## CsBi₂CuS₄ (space group Cmc2₁, orthorhombic)
r2SCAN+rVV10 results
modulus of hydrostatic compression: 26.7 GPa

## TiV₂Mn₃ (space group P4/mmm, tetragonal)
DFT-r2SCAN results
modulus of hydrostatic compression: 49.3 GPa

## BaTb2Mn2O7 (space group C2/m)
r2SCAN+U results
remark: 4f moments left out
modulus of hydrostatic compression: 149 GPa

## TmIr (space group Pm3̄m, cubic)
DFT-r2SCAN results
modulus of hydrostatic compression: 154 GPa

## Mn₆CoIr (space group Cmmm, orthorhombic)
DFT-r2SCAN results
modulus of hydrostatic compression: 83.6 GPa

## Ag3Sc3HfS8 (space group C2/m)
DFT-r2SCAN results
modulus of hydrostatic compression: 10.1 GPa

## La₄IrPt₂ (space group C2/m, monoclinic)
DFT-r2SCAN results
modulus of hydrostatic compression: 39.3 GPa
A_U: 1.4

## Ba₃Au₂ (space group R3̄, rhombohedral)
DFT-r2SCAN results
modulus of hydrostatic compression: 23.3 GPa

## Cr₄GeC₂As (space group P6̄m2, hexagonal)
DFT-r2SCAN results
modulus of hydrostatic compression: 135 GPa
A_U: 0.10